Calculated properties

Formula; Space group; System; Theory; Remark; Ionization potential [eV]
BeZn₃S₂Se₂ (112̄0) surface; R3m; slab thickness = 9.5 Å; HSE06; -; 6.53
La2AgP2O; C2/m; (110) surface, 12.1 Å film; HISS+SOC; -; 3.44
CsSnF₃ (010) surface; Pnma; slab thickness = 4.5 Å; PBEsol; -; 5.49
FrRbCu₂Te₂ (010) surface; Cm; slab thickness = 8.7 Å; MS-B86bl; -; 3.84
Ag3Te; P63/mmc; (0001) surface, 4.7 Å film; mBEEF; -; 4.26
BeP₂ (001) surface; P2₁/c; slab thickness = 6.9 Å; HLE17; -; 6.40
RbAlPH (112̄0) surface; P6₃mc; slab thickness = 9.9 Å; WC; -; 3.07
β-RbCrCl3; C2/m; (100) surface, 18.0 Å film; r2SCAN; not the ground state; 3.80
Sn₃Ge₂Si (100) surface; I4̄m2; 8.6 Å slab, dangling bonds saturated with H; SCAN+rVV10; -; 4.64
FrLuS₂ (112̄0) surface; P6₃/mmc; slab thickness = 4.0 Å; HSE06; -; 5.53
Ba2TlPCl2; P-6m2; (11-20) surface, 6.6 Å film; PBEsol; -; 2.76
Zr2SeTe3; -; sheet; WC; -; 5.05